DFT results

Calculations on trigonal AlSiTe3 (P-31m) with r2SCAN+D4 yield a volume of 29.4 Å³ per atom.